First-principles data

According to r2SCAN molecular dynamics, the recoil ejection of Si from the surface of Si(111), with one H on each top Si atom (kick along the outward normal to the Si atom, which has 4 Si-Si bonds to the surface and lies 2.26 Å below the highest atom, 1.15 nm² cell at 0 K, one trajectory after a recoil of 13.28 eV) has a kinetic energy of the Si along the normal (at 49.03 fs) of 3.18 eV, a kinetic energy of the Si along the normal (at 60.52 fs) of 2.02 eV, a kinetic energy of the Si along the normal (at 75.92 fs) of 1.34 eV, a kinetic energy of the Si along the normal (at 93.03 fs) of 0.90 eV and a kinetic energy of the Si along the normal (at 115.03 fs) of 0.62 eV.